At the r2SCAN meta-GGA level, LuYS$_2$ (R$\bar{3}$m, rhombohedral) shows a calculated band gap of 0.00 eV. According to r2SCAN meta-GGA, BaAuTl$_2$Bi (Cmcm, orthorhombic) has a net magnetic moment of 0.00 μB/atom.